First-principles data

Task: estimate the PW91 result for cubic perovskite yttrium orthoaluminate.
Answer: electron effective mass m* 0.46 m0

Task: estimate the PET-OMat-S (machine-learned potential) result for Co₄MoHf in F4̄3m.
Answer: E_form -0.13 eV atom⁻¹